Calculated properties

BaCa2Mg (P4mm), (110) surface, 8.7 Å film | HSE06 (remark: doubtful: it includes the strain energy of another functional's geometry) | surface energy: 0.43 J/m²
Sc$_2$Pd$_2$Ge$_3$ (010) (Cmcm, orthorhombic), d$_{slab}$ = 8.8 Å | PBEsol | surface energy: 1.04 J/m²
Na$_3$BrI$_2$ (110) (I4/mmm, tetragonal), d$_{slab}$ = 15.7 Å | PBEsol | surface energy: 0.11 J/m²
CeSi$_2$ (110) (I4$_1$/amd, tetragonal), d$_{slab}$ = 10.0 Å | PBEsol | surface energy: 1.17 J/m²
InNiO3 (Pnma), (100) surface, 10.6 Å film | r2SCAN | surface energy: 1.52 J/m²
ScGeTe (100) (P4/nmm, tetragonal), d$_{slab}$ = 9.6 Å | r2SCAN | surface energy: 0.97 J/m²
Ca$_5$Au$_2$ (001) (C2/c, monoclinic), d$_{slab}$ = 11.4 Å | HSE06 (remark: doubtful: it includes the strain energy of another functional's geometry) | surface energy: 0.61 J/m²
Ca$_2$RuRhO$_6$ (110) (C2/m, monoclinic), d$_{slab}$ = 5.9 Å | r2SCAN (remark: doubtful: it includes the strain energy of another functional's geometry) | surface energy: 1.61 J/m²
Ti3Ga2N (P4132), (001) surface, 6.8 Å film | PBEsol | surface energy: 2.28 J/m²
CaAgSb (010) (Pnma, orthorhombic), d$_{slab}$ = 6.8 Å | LDA (remark: doubtful: it includes the strain energy of another functional's geometry) | surface energy: 0.96 J/m²
KCNSe (010) (Pbcm, orthorhombic), d$_{slab}$ = 16.7 Å | r2SCAN | surface energy: 0.20 J/m²
Y3FeAl3Sn2 (P-62m), (10-10) surface, 18.6 Å film | HSE06 (remark: doubtful: it includes the strain energy of another functional's geometry) | surface energy: 1.17 J/m²
Fe$_3$Si$_4$ (001) (C2/m, monoclinic), d$_{slab}$ = 8.9 Å | PBEsol | surface energy: 1.90 J/m²
RbICl (100) (P$\bar{1}$, triclinic), d$_{slab}$ = 18.3 Å | r2SCAN+D3(BJ)-ATM | surface energy: 0.23 J/m²
Ta$_4$SiSe$_8$ (001) (F$\bar{4}$3m, cubic), d$_{slab}$ = 15.5 Å | PET-MAD-S 1.6 (machine-learned potential) | surface energy: 0.29 J/m²
Zr$_2$PtGe (010) (P2$_1$/m, monoclinic), d$_{slab}$ = 7.8 Å | r2SCAN | surface energy: 1.83 J/m²
ordered Cs$_{0.5}$Li$_{0.5}$I (100) (P4/nmm, tetragonal), d$_{slab}$ = 11.0 Å | HSE06 | surface energy: 0.10 J/m²
Sc4BBi2 (I4/mmm), (001) surface, 22.4 Å film | r2SCAN | surface energy: 0.53 J/m²
LaYbO3 (Pnma), (100) surface, 12.0 Å film | PBEsol | surface energy: 1.04 J/m²
Hf4ZrC2N3 (C2/m), (100) surface, 4.7 Å film | r2SCAN | surface energy: 3.07 J/m²
ZnSnO3 (Pnc2), (010) surface, 7.8 Å film | HSE06 | surface energy: 1.18 J/m²
ordered Cs$_{0.8}$K$_{0.2}$Au (110) (P4/mmm, tetragonal), d$_{slab}$ = 8.8 Å | r2SCAN | surface energy: 0.20 J/m²
In$_3$BiTe (010) (P2$_1$/m, monoclinic), d$_{slab}$ = 4.7 Å | r2SCAN (remark: doubtful: it includes the strain energy of another functional's geometry) | surface energy: 0.17 J/m²
YScSe$_2$ (11$\bar{2}$0) (R3m, rhombohedral), d$_{slab}$ = 5.7 Å | LDA (remark: doubtful: it includes the strain energy of another functional's geometry) | surface energy: 1.16 J/m²
fluorite-type AuAl$_2$ (311), d$_{slab}$ = 16.3 Å | PBEsol+D3 (remark: doubtful: it includes the strain energy of another functional's geometry) | surface energy: 1.94 J/m²
FeCo$_2$Ni$_2$ (10$\bar{1}$1) (R$\bar{3}$m, rhombohedral), d$_{slab}$ = 8.5 Å | SevenNet-l3i5 (machine-learned potential) | surface energy: 2.30 J/m²
Ca$_5$Mg (11$\bar{2}$0) (P$\bar{6}$m2, hexagonal), d$_{slab}$ = 3.8 Å | HSE06 (remark: doubtful: it includes the strain energy of another functional's geometry) | surface energy: 0.49 J/m²
RuNi4Al5 (C2/m), (100) surface, 17.8 Å film | HSE06 (remark: doubtful: it includes the strain energy of another functional's geometry) | surface energy: 1.97 J/m²
Zr$_4$NiGe (100) (I422, tetragonal), d$_{slab}$ = 9.7 Å | r2SCAN | surface energy: 2.11 J/m²
LaRh$_2$Si$_2$ (100) (I4/mmm, tetragonal), d$_{slab}$ = 6.1 Å | PBEsol | surface energy: 1.84 J/m²
La3P2 (R-3m), (11-20) surface, 8.3 Å film | SCAN+rVV10 (remark: doubtful: it includes the strain energy of another functional's geometry) | surface energy: 1.08 J/m²
MgTiIrPt (100) (I$\bar{4}$m2, tetragonal), d$_{slab}$ = 10.3 Å | r2SCAN | surface energy: 2.12 J/m²